reaction C₂H₅N₄⁺(aq) ⇌ C₂H₄N₄(aq) + H⁺(aq), ligand, in any protonation state: 3-amino-1,2,4-triazole; ωB97M-V/C-PCM//B3LYP-D4 with no outer waters and a literature proton hydration energy (remark: the same calculation in ωB97M-V/SMD missed its lab check); pK_a at 25 °C: 2.1
In/Nb co-doped orthorhombic Pbcn HfO₂ with 3.12% In and 3.12% Nb on the cation sites, no applied stress, one SQS realization with cell contents Hf₃₀InNbO₆₄; r2SCAN meta-GGA (remark: not checked against measurements); pseudocubic lattice parameter, shortest axis: 4.902 Å; second-longest pseudocubic lattice parameter: 5.220 Å; longest edge of the pseudocubic cell: 5.742 Å
m-hafnium oxide, N_O–Fᵢ complex, charge -1, spin 1/2, on the O site with 3 Hf at a mean 2.08 Å, about C1 symmetry, nucleus: Hf with 7 O at 2.04 to 2.25 Å, 4.37 Å from the atom with the most spin; DD-PBE0 on HSE06 geometries (remark: this charge is never the stable one; the isotropic part lacks core polarization); A_iso(¹⁷⁷Hf): 7.87 MHz; b(¹⁷⁷Hf) in A∥ = a + 2b: 1.10 MHz
amorphous InGaZnO_x (In/Ga/Zn molar ratio 5/1/3), O atom (bonded to 3 In and 1 Zn; 3.29 Å from the defect) at an O vacancy (charge +2; the missing O was bonded to 3 In and 1 Zn; nearest metals In at 2.3 Å, In at 2.7 Å, Zn at 2.7 Å, In at 2.8 Å and In at 3.4 Å); r2SCAN meta-GGA (remark: such values missed their lab check; a learned potential made the glass; includes a lasting rearrangement of the glass); ¹⁷O quadrupole coupling constant (C_Q): -1.67 MHz; asymmetry parameter η of the electric field gradient tensor: 0.54
cubic boron phosphide, point defect As_B, neutral, defect concentration 1 × 10²⁰ cm⁻³; HSE06 (partly with r²SCAN force constants) + T-matrix and Boltzmann transport (remark: the same calculation in r2SCAN missed its lab check; rough, as its electronic state depends on the k-points; the force constants are rough); lattice thermal conductivity at 300 K with defect scattering from the mass difference only: 183 W/mK; LTC at 300 K with the defect modelled solely by changes in interatomic force constants: 186 W/mK
O(2×2)/Ru(0001) surface with hcp-site O at 1/4 ML coverage, surface Ru atom (bonded to 9 Ru, and to Cl of the adsorbate; 1.2 Å below the adsorbate-free surface's top heavy atom; one of 4 alike) beside reacted Si2Cl6 (split into Cl4Si2 (on O and Ru) and 2 × Cl (on Ru)), areal coverage of 0.99 per square nanometer; PBEsol ΔSCF on r²SCAN+rVV10 geometries (remark: its lab check passed, but had no case like this; other products may be lower); Ru 3d5/2 core-electron binding energy (CEBE) from EF on a scale anchored to one measured line: 279.71 eV; Ru 3d5/2 binding energy shift relative to the substrate peak: -0.29 eV
TlLi₃ [Fm3̄m], r2SCAN lattice parameters and atomic positions; HSE06 hybrid DFT; ballistic conductance per unit area across the (001) plane: 0.726 ×10¹⁵ S/m²; ballistic conductance per unit area across the (110) plane: 0.720 ×10¹⁵ S/m²; ballistic conductance per unit area across the (111) plane: 0.737 ×10¹⁵ S/m²
beta-gallium oxide, Vac_O–Hᵢ complex, O site, CN = 3 (Ga), d_avg = 1.91 Å, M = 1 μB (q = +2), 0 μB (q = +1), metastable at q = +1; HISS (remark: one charge is never the lowest (negative U); the pair isn't bound at some charges; such values missed their lab check); PL band width W(0 K) for electron capture by the +2 state: 0.51 eV
hydroxylated α-Al2O3(0001), with 15.3 bridging OH per nm², band of the bend of OH bonded to two Al (the highest in wavenumber of 3 such; 4 modes per cell) at the reacting site before the step O-H* + O-HfCl3* → (O)2HfCl2* + HCl (earlier: HfCl4 binds at O-H and loses Cl as HCl), 1.4 nm² cell; rev-vdW-DF2 (remark: such values missed their lab check in r2SCAN+rVV10); intensity-weighted centroid of the harmonic frequencies: 930 cm^-1
a free-standing (101) film of 8 cation layers cut from polar orthorhombic (Pca21) ZrO2, polar axis c, at +3% biaxial strain, with 1 × (OH⁻ added on the positive face and H⁺ added on the negative face) per 39 Å² cell; r²SCAN+rVV10 (remark: not checked against measurements); ⟨M–O⟩ bond length of 2-coordinated O at the negative polar (P⁻) termination: 1.99 Å; average Bader charge of 2-fold cation-coordinated oxygen at the negatively polarized surface: -1.25 e; ⟨M–O⟩ bond length of 3-coordinated O at the negative polar (P⁻) termination: 2.19 Å; average Bader charge of 3-fold cation-coordinated oxygen at the negatively polarized surface: -1.32 e; mean bond length ⟨d⟩ between OH and its 2 cation neighbours on the face with negative bound charge: 2.28 Å; mean q_Bader of OH bound to 2 cations (P− surface): -0.72 e
gaseous CFBrI, name: bromofluoroiodomethyl radical; PBE0-D3(BJ)//ωB97X-D3(BJ) (remark: not checked against measurements); vertical ionisation energy (VIE): 8.53 eV; electron affinity (vertical): 0.94 eV; EA (adiabatic): 2.27 eV; VDE of the anion: 3.27 eV
gaseous SF4Br, name: bromotetrafluorosulfur; binary-encounter-Bethe (BEB) theory on Hartree-Fock orbitals with an ωB97M-V threshold (remark: not checked against measurements; a species has a lower, rearranged form); 12 eV total electron ionisation (EI) cross-section: 0.286 Å²; 15 eV total electron ionisation (EI) cross-section: 1.09 Å²; 20 eV total electron ionisation (EI) cross-section: 2.47 Å²; 30 eV total electron ionisation (EI) cross-section: 5.39 Å²; 50 eV total electron ionisation (EI) cross-section: 8.46 Å²; 70 eV total electron ionisation (EI) cross-section: 9.59 Å²